Simulation summary

Task: estimate the HSEsol result for ZrRhGa (P-62m) (remark: doubtful: the cell's symmetry or starting geometry may have kept it from a lower structure).
Answer: DOS within ~0.4 eV of EF 0.417 states/eV per atom

Q: What does WC give for A15 Nb3Au?
A: The DOS within ~0.4 eV of EF is 1.165 states/eV per atom.